{"compound": "CdZn4Se4S", "space_group": "Imm2", "method": "derived from AMSET without the carriers' screening of phonons (r2SCAN's bands fitted to HSE06's, with spin-orbit coupling), and from the phonons' Boltzmann equation (r2SCAN)", "peak figure of merit with electrons at 600 K for the lattice scaled from 300 K": 0.055}